DFT results

1. CrSeBr in #156: HSEsol highest spin moment of any atom 3.216 Bohr magnetons
2. MnS2O6F2 in P-3: vdW-DF-cx highest spin moment of any atom 4.527 Bohr magnetons
3. Ho2O3 in P-3m1, (0001) surface, 11.5 Å film: HSE06 hybrid DFT (remark: not the ground state) highest spin moment of any atom 3.947 Bohr magnetons
4. FeAlO4 in #109: HSE06 hybrid DFT (remark: not the ground state) highest spin moment of any atom 2.587 Bohr magnetons
5. ferroelectric LiNbO3 in #161, point defect Ru_{Nb}, 1 out of 8: r2SCAN meta-GGA (remark: doubtful) highest spin moment of any atom 1.649 Bohr magnetons
6. beta-Co2As2O7 (110) in #12, slab thickness = 9.9 Å: HISS highest spin moment of any atom 2.749 Bohr magnetons
7. MnSn4Te5 in #79: r2SCAN meta-GGA (remark: not the ground state) highest spin moment of any atom 4.355 Bohr magnetons
8. Zr3GeO8 in #121, point defect Re_{Zr} (4-fold site), 16.7% Re substitution: r2SCAN meta-GGA (remark: doubtful: differences from other cells or methods may come from unequal k-meshes, smearings or other settings) highest spin moment of any atom 1.669 Bohr magnetons
9. RbCrS2O8 in #147, point defect P_{O} (4-fold site), 1 out of 24: DFT (PBEsol) highest spin moment of any atom 2.494 Bohr magnetons
10. ferrous pseudobrookite (FeTi2O5), (001) surface plane, slab thickness = 5.0 Å: PBEsol+SOC highest spin moment of any atom 3.554 Bohr magnetons, maximum absolute local orbital moment 0.092 Bohr magnetons
11. MgTa2O6 in P42/mnm, Mo substituting for Mg, 1 in 4: r2SCAN+rVV10 (remark: doubtful: differences from other cells or methods may come from unequal k-meshes, smearings or other settings) highest spin moment of any atom 1.360 Bohr magnetons
12. PuOI in #129: sX-LDA highest spin moment of any atom 5.031 Bohr magnetons
13. Ba3SrNb2O9 in #164, point defect Re_{Nb}, 25% Re substitution: DFT (PBEsol) (remark: doubtful: differences from other cells or methods may come from unequal k-meshes, smearings or other settings) highest spin moment of any atom 0.846 Bohr magnetons
14. MnHfF6 in R-3: r2SCAN meta-GGA highest spin moment of any atom 4.450 Bohr magnetons
15. GdNiBi in #216: SOGGA highest spin moment of any atom 6.812 Bohr magnetons
16. 4H(b)-TaSe2, point defect Ni_{Ta} (site 2 of 2), 1 out of 12: r2SCAN meta-GGA highest spin moment of any atom 1.070 Bohr magnetons
17. CrBr2 (001) in #136, slab thickness = 7.5 Å: HSE06 hybrid DFT highest spin moment of any atom 3.857 Bohr magnetons
18. KZnB3O6 in P-1, Bi substituting for Zn, 1 in 4: HSE06 hybrid DFT (remark: doubtful: two programs disagree under PBEsol) highest spin moment of any atom 0.177 Bohr magnetons
19. MnPt2Se6, neutral point defect Va_{Se} (next to 1 Mn and 2 Pt) in a sheet, 27-site supercell: DFT (PBEsol) highest spin moment of any atom 3.191 Bohr magnetons
20. wurtzite GaP, point defect Ca_{Ga}, 1 out of 18: HSE06 hybrid DFT highest spin moment of any atom 0.058 Bohr magnetons
21. Ba2MnTe3 in Pnma: r2SCAN+rVV10 (remark: not the ground state) highest spin moment of any atom 4.476 Bohr magnetons
22. CsInVCl6 in P312: HISS (remark: not the ground state) highest spin moment of any atom 2.645 Bohr magnetons
23. KFeMo2O8 in #147: r2SCAN meta-GGA highest spin moment of any atom 4.076 Bohr magnetons
24. Mg2SiO4 in Cmc21, Mo substituting for Si, 1 in 6: mBEEF (remark: doubtful: differences from other cells or methods may come from unequal k-meshes, smearings or other settings) highest spin moment of any atom 1.667 Bohr magnetons
25. CaMnF6 in #225: SCAN highest spin moment of any atom 2.683 Bohr magnetons
26. BaCoTe2O8 in C2/m, (100) surface, 12.7 Å film: HSE06 hybrid DFT highest spin moment of any atom 2.679 Bohr magnetons
27. Ti2RhNiSb2 (11-20) in #160, slab thickness = 4.2 Å: r2SCAN meta-GGA highest spin moment of any atom 0.561 Bohr magnetons
28. TiVO4 in #11: DFT (PBEsol) highest spin moment of any atom 0.709 Bohr magnetons
29. Ir2BiO6 (11-20) in #162, slab thickness = 10.6 Å: HSE06 hybrid DFT (remark: not the ground state) highest spin moment of any atom 0.767 Bohr magnetons
30. CoCu in #166: HSE06 hybrid DFT highest spin moment of any atom 1.986 Bohr magnetons
31. Fe2P2O7, (010) film, about 12 Å thick: WC highest spin moment of any atom 3.519 Bohr magnetons
32. Sn3Pt2S10 in #164, neutral point defect Sn_{i}, 45-site supercell: DFT-LDA highest spin moment of any atom 0.000 Bohr magnetons